Simulation summary

- orthorhombic Hf0.5Zr0.5O2 between W(001) electrodes with 6.0 more O per nm², Zr atom (bonded to 6 O at 2.04 to 2.25 Å; 3.4 Å from the defect's centre; 3.1 Å into the orthorhombic Hf0.5Zr0.5O2 from the electrode's outer plane that the polarization points towards) at C on O's site (in the electrode's outer plane that the polarization points towards) in a stack: LAK ΔSCF on r2SCAN geometries (remark: atoms' shifts narrowly missed their lab check; one small model of the interface; the stack has a lower, rebuilt form; atoms move off their sites; a final state screened by an electron from the metal, up to 1 eV under the poorly screened one; the oxide's binding energies are probably too high) Zr 3d binding-energy shift from gaseous ZrF4 (Fermi-level reference for the solid, vacuum-level reference for the gas) -9.18 eV